- W2MoSi6 (space group C2/m), +0.5% biaxial strain in the (010) plane: MACE-MPA-0 (machine-learned potential) volume per atom 13.6 Å^3/atom
- Mo4SSe5Te2 (space group Pm, no. 6): PBE+D3(BJ) calculated lowest direct bandgap 1.008 eV
- VNbSe4 (space group P-6m2, no. 187), -0.8% biaxial strain parallel to (0001): vdW-DF-cx density of states within about 0.2 eV of the Fermi energy 0.616 states/eV per atom, spin polarization P close to the Fermi level -12.19 %, largest single-site spin moment (m_max) 0.845 Bohr magnetons
- In4AsSb3 (space group P-4m2, no. 115), under 3 GPa: PBE lattice parameter along the a axis 4.535 Å, c-axis length 12.68 Å, mass density 5.729 g/cm³, mean nearest-neighbour distance 2.752 Å, minimum first-shell distance around In 2.676 Å, distance from indium to the furthest atom in its first coordination sphere 2.799 Å